Calculated properties

- amorphous In-Ga-Zn oxide (In:Ga:Zn = 3:1:1), metal with a share of the trapped electrons at an O vacancy holding one H (charge -1; with two electrons trapped on metals): HSE06 on r2SCAN geometries (remark: such values missed their lab check; a learned potential made the glass; most sites may ionize in a larger cell; some sites include a lasting rearrangement of the glass; most sites are probably less stable than at charge +1) ⁶⁷Zn nuclear quadrupole coupling constant C_Q (mean absolute value, 5 sites with Zn in that position) 24.4 MHz, 5-site minimum of the magnitude of C_Q = eQV_zz/h for Zn-67 where the atom in question is Zn 12.5 MHz, 5-site maximum of the magnitude of C_Q = eQV_zz/h for Zn-67 where the atom in question is Zn 37.9 MHz, site-to-site variation in the absolute ⁶⁷Zn quadrupole coupling constant C_Q (1σ, 5 zinc sites) 12.1 MHz
- amorphous InZnO_x (In/Zn = 5/1), metal atom (of those within 4 Å) whose 1s level changes most at an O vacancy (charge +2): r²SCAN (remark: such values missed their lab check; a learned potential made the glass; some sites include a lasting rearrangement of the glass) ⁶⁷Zn nuclear quadrupole coupling constant C_Q (mean absolute value, 6 sites with Zn in that position) 37.0 MHz, 6-site minimum of the magnitude of C_Q = eQV_zz/h for Zn-67 where the atom in question is Zn 24.1 MHz, 6-site maximum of the magnitude of C_Q = eQV_zz/h for Zn-67 where the atom in question is Zn 55.0 MHz, site-to-site variation in the absolute ⁶⁷Zn quadrupole coupling constant C_Q (1σ, 6 zinc sites) 10.2 MHz
- amorphous oxide with a metal composition of In:Ga:Zn = 2:3:1, nearest metal to an H on metal at an O vacancy holding one H (charge -1; with two electrons trapped on metals): LAK on r2SCAN geometries (remark: such values missed their lab check; a learned potential made the glass; some sites may ionize in a larger cell; some sites include a lasting rearrangement of the glass; most sites are probably less stable than at charge +1) ⁶⁷Zn nuclear quadrupole coupling constant C_Q (mean absolute value, 4 sites with Zn in that position) 30.8 MHz, 4-site minimum of the magnitude of C_Q = eQV_zz/h for Zn-67 where the atom in question is Zn 18.1 MHz, 4-site maximum of the magnitude of C_Q = eQV_zz/h for Zn-67 where the atom in question is Zn 49.7 MHz, site-to-site variation in the absolute ⁶⁷Zn quadrupole coupling constant C_Q (1σ, 4 zinc sites) 15.5 MHz
- amorphous GaZnO_x (Ga/Zn = 1/2), metal with a share of the trapped electrons at an O vacancy holding one H (charge -1; with two electrons trapped on metals): r²SCAN (remark: such values missed their lab check; a learned potential made the glass; some sites may ionize in a larger cell; some sites include a lasting rearrangement of the glass; most sites are probably less stable than at charge +1) ⁶⁷Zn nuclear quadrupole coupling constant C_Q (mean absolute value, 25 sites with Zn in that position) 24.6 MHz, 25-site minimum of the magnitude of C_Q = eQV_zz/h for Zn-67 where the atom in question is Zn 12.8 MHz, 25-site maximum of the magnitude of C_Q = eQV_zz/h for Zn-67 where the atom in question is Zn 43.8 MHz, site-to-site variation in the absolute ⁶⁷Zn quadrupole coupling constant C_Q (1σ, 25 zinc sites) 8.8 MHz, mean magnitude of the nuclear quadrupole coupling constant C_Q of ⁶⁷Zn over the 3 sites bonded to 2 O 41.4 MHz, mean magnitude of the nuclear quadrupole coupling constant C_Q of ⁶⁷Zn over the 21 sites bonded to 3 O 22.1 MHz